Calculated properties

Formula, Case, Theory, Remark, Result
amorphous indium-zinc oxide (1:2 In:Zn), "Zn atom (bonded to 4 O at 1.90 to 2.10 Å), defect-free, melt-quenched sample 2", r2SCAN with semicore states, such values missed their lab check; a learned potential made the glass, C_Q(⁶⁷Zn) -18.1 MHz
amorphous In-Ga-Zn oxide (In:Ga:Zn = 5:1:6), "Zn atom (neighbours O at 1.92, 2.00, 2.01 and 2.02 Å; nearest metal Zn at 2.86 Å; 3.33 Å from the defect) at an O vacancy (charge +2; the missing O was bonded to 1 In, 1 Ga and 1 Zn; nearest metals Zn at 2.4 Å, Ga at 2.7 Å, In at 2.8 Å, Zn at 3.2 Å and Zn at 3.3 Å)", HSE06 on r2SCAN geometries, such values missed their lab check; a learned potential made the glass, C_Q(⁶⁷Zn) 22.9 MHz; electric field gradient asymmetry parameter 0.30
amorphous In-Ga-Zn oxide (In:Ga:Zn = 1:1:4), "Zn atom (bonded to 4 O; 3.89 Å from the defect) (the higher in coupling of 2 such) at an O vacancy holding one H (charge -1; as H on metal; the missing O was bonded to 1 In and 3 Zn; nearest metals Ga at 1.5 Å, In at 1.8 Å, Zn at 2.5 Å, Zn at 2.6 Å and Zn at 3.3 Å)", HSE06 on r2SCAN geometries, "such values missed their lab check; a learned potential made the glass; metals trap two of the electrons, and in HSE06 such forms are almost never as stable as charge +1", C_Q(⁶⁷Zn) -22.2 MHz
amorphous InGaZnO4, "Zn atom (bonded to 4 O; 1.98 Å from the defect) at an O vacancy (charge +2; the missing O was bonded to 1 Ga and 2 Zn; nearest metals Zn at 2.0 Å, Zn at 2.0 Å, Ga at 2.6 Å, Ga at 2.9 Å and In at 3.7 Å)", r2SCAN, such values missed their lab check; a learned potential made the glass; includes a lasting rearrangement of the glass, C_Q(⁶⁷Zn) 28.3 MHz; electric field gradient asymmetry parameter 0.39
amorphous In-Zn oxide (In:Zn = 1:3), "Zn atom (bonded to 4 O; 3.32 Å from the defect) at interstitial H (charge -1; as a hydroxyl; nearest metals Zn at 2.2 Å, In at 2.4 Å, Zn at 2.5 Å, In at 2.6 Å and Zn at 2.6 Å)", LAK on r2SCAN geometries, "such values missed their lab check; a learned potential made the glass; it may ionize in a larger cell; metals trap two of the electrons, and in HSE06 such forms are almost never as stable as charge +1; includes a lasting rearrangement of the glass", C_Q(⁶⁷Zn) -8.0 MHz
amorphous gallium-zinc oxide (1:5 Ga:Zn), "Zn atom (bonded to 3 O; to 4 O without the defect; 1.96 Å from the defect) at an O vacancy (charge 0; the missing O was bonded to 4 Zn; nearest metals Zn at 1.5 Å, Zn at 1.7 Å, Zn at 2.0 Å, Zn at 2.1 Å and Zn at 2.8 Å)", LAK on r2SCAN geometries, such values missed their lab check; a learned potential made the glass, C_Q(⁶⁷Zn) 24.1 MHz
amorphous oxide with a metal composition of In:Ga:Zn = 2:2:1, "Zn atom (bonded to 4 O; 2.32 Å from the defect) at interstitial H (charge +1; as a hydroxyl; nearest metals Zn at 2.3 Å, In at 2.5 Å, Zn at 2.6 Å, In at 2.6 Å and In at 2.8 Å)", r2SCAN, such values missed their lab check; a learned potential made the glass, C_Q(⁶⁷Zn) 16.8 MHz; electric field gradient asymmetry parameter 0.51
amorphous oxide with a metal composition of In:Ga:Zn = 1:1:2, "Zn atom (bonded to 4 O; to 5 O without the defect; 2.41 Å from the defect) at an O vacancy holding one H (charge +1; as H on metal; the missing O was bonded to 1 In, 1 Ga and 2 Zn; nearest metals Zn at 1.9 Å, Ga at 1.9 Å, In at 2.2 Å, Zn at 2.4 Å and In at 3.4 Å)", HSE06 on r2SCAN geometries, such values missed their lab check; a learned potential made the glass, C_Q(⁶⁷Zn) 31.4 MHz